Ba₃ZrTi₂O₉ (space group Amm2), F-on-O substitution (next to 1 Ti), site fraction 1/18 by r2SCAN meta-GGA → substitution energy -0.27 eV
CuGeAsS (space group R3m), Ga-on-Ge substitution, site fraction 1/13 by r2SCAN-L (remark: doubtful: it includes the strain energy of another functional's geometry) → substitution energy -0.92 eV
Ti₂PdSi₂ (space group C2/m), As-on-Si substitution (next to 3 Pd, 1 Si and 5 Ti), site fraction 1/12 by PET-MAD-S 1.6 (machine-learned potential) → substitution energy 0.44 eV
SnSi₁₁ (space group Pm), As-on-Si substitution (site 6 of 11), site fraction 1/22 by DFT (PBEsol) → substitution energy 0.27 eV
Mg2RuH4 (space group Cmcm), Na substituting for Mg, 1 in 16 by SOGGA (remark: doubtful: it includes the strain energy of another functional's geometry) → substitution energy 1.65 eV
Cd₃Zn₃S₂Se₄ (space group Cm), Al-on-Zn substitution (site 2 of 3), site fraction 1/9 by SevenNet-0 (machine-learned potential) → substitution energy -0.57 eV
Ni₄ZnO₈ (space group R3̄m), Cu-on-Ni substitution (site 1 of 2), site fraction 1/8 by r2SCAN+rVV10 (remark: not the ground state; doubtful) → substitution energy 1.35 eV
A15 Mo₃Sn (space group Pm3̄n), Pb-on-Sn substitution, site fraction 1/8 by HSE06 hybrid DFT → substitution energy 1.51 eV
BaSiP₂O₈ (space group C2/m), As-on-P substitution, site fraction 1/8 by PET-OMat-S (machine-learned potential) → substitution energy 4.21 eV
MgFeRhPt (space group F-43m), Zn substituting for Rh, 1 in 8 by DFT (PBEsol) → substitution energy 0.67 eV
cubic CdO₂, F-on-O substitution, site fraction 1/16 by HSE06 hybrid DFT (remark: doubtful: it includes the strain energy of another functional's geometry) → substitution energy -0.75 eV
WTiSiC₃ (space group P3m1), Ge-on-C substitution (next to 1 Ti and 3 W), site fraction 1/12 by HSE06 hybrid DFT → substitution energy 1.53 eV